crystal; case; theory; remark; QTAIM charge of the reacting Cl atom in the transition state [e]
Ru(101̄0) with 1.1×10¹⁴ cm⁻² Cl adsorbed on the terrace; etch step *RuOCl + *Cl → RuOCl2(g) (the Ru is an adatom, and takes Cl from the terrace), lateral cell area of 0.92 nm²; r2SCAN+rVV10; r2SCAN+rVV10's magnetism here may be an artefact; -0.51